Calculated properties

tetragonal MgIrZn₂ (I-4m2) | r2SCAN | atomic volume 14 Å³/atom